formula	space group	case	theory	ρph(77 K) from Ziman's formula (r2SCAN, with any SOC correction) [micro-ohm cm]
Ir2PtInSn2	Amm2	spin-orbit: if heavy	the Boltzmann equation for a metal (r2SCAN, scaled by Ziman's formula, with PBEsol's spin-orbit correction)	2.32